Simulation summary

Compound; Symmetry; System; Functional; Theoretical VBM–CBM gap [eV]; experiment
Heusler InMgNi₂(110) surface; -; 4.3 Å slab; PBEsol+DMFT; 0.00; -
PdTi₄; I4/mmm, tetragonal; -; HSE06; 0.00; -
YFe4Ge2; -; (100) film, about 7 Å thick; HSE06; 0.00; -
Pt3Al; Pm-3m; (311) surface, 5.8 Å film; HSE06; 0.00; -
Rh₂Sc₃; -; slab model of the (0001) surface, film thickness ~11 Å; HSE06; 0.00; -
Sc₃SiTe₂(010) surface; C2/m, monoclinic; 6.0 Å slab; HSE12; 0.00; -
Ge₈InNi₆TlY₄; I-42m, tetragonal; -; HSE06; 0.00; -
GaLa₂Ni₂(010) surface; C2/c, monoclinic; 5.5 Å slab; HSE06; 0.00; -
Al₃CuIr₄; Fmmm, orthorhombic; -; HISS; 0.00; -
C₅HfTa₃W(110) surface; I4mm, tetragonal; 8.9 Å slab; r²SCAN; 0.00; -
AlInO₃; Pnma, orthorhombic; -; HSE06; 4.21; -
CoNi₂Ru(11-20) surface; P-6m2, hexagonal; 3.8 Å slab; HSE06; 0.00; -
GeBiTe3; P-31m; sheet, 1 layer; GW (G0W0 from r2SCAN); 2.14; -
HfS₈Zr₃; R-3m, rhombohedral; two-dimensional crystal, number of layers: 3; HSE12; 2.10; -
tungsten trioxide; R-3c, rhombohedral; -; LDA; 0.94; WO3 (phase not stated): band gap 2.8 eV (orthorhombic)
CuPtSb; F-43m; (110) surface, 6.4 Å film; HSEsol; 0.00; -
CaPb₄Se₅; I4/m, tetragonal; -; HSE06; 1.47; -
CdCu₂GeSeTe₃; Cm, monoclinic; -; HSE06; 0.74; -
MoSe₈TiZr₂; C2/m, monoclinic; -; HSE06; 0.00; -
C₂HfS₂Sc₃; P3m1, trigonal; -; r2SCAN+D3(BJ)+SOC; 0.00; -
N₅Nb₄(100) surface; I4/m, tetragonal; 3.4 Å slab; PBEsol+DMFT; 0.00; -
MnCu3Al4; P4/mmm; (110) surface, 10.3 Å film; HISS; 0.00; -
Al₂GaLi₃O₆; Cm, monoclinic; -; evGW@r2SCAN; 4.89; -
AlBiPt₂Zr₂; I-42d, tetragonal; -; GGA-PBEsol; 0.97; -
AgCo₃Cu₂(11-20) surface; P3m1, trigonal; 7.7 Å slab; HSE06; 0.00; -
Al₂Ti₃; C2/m, monoclinic; -; r²SCAN; 0.00; -
S₃SnSr₂(001) surface; C2/c, monoclinic; 7.9 Å slab; HSE06; 2.73; -
InLa₆Zn(100) surface; I4/mmm, tetragonal; 13.2 Å slab; LDA; 0.00; -
Al₃Au₄(110) surface; I4/mmm, tetragonal; 7.3 Å slab; HSE06; 0.00; -
In2Al; C2/c; (001) surface, 8.9 Å film; MGGAC; 0.00; -
RbS₂Sc; -; slab model of the (11-20) surface, thickness of about 10 Å, with substitution of the outermost Rb by Na; HISS; 3.02; -
Pd₄Te(001) surface; P-42₁c, tetragonal; 14.4 Å slab; HSE06; 0.00; -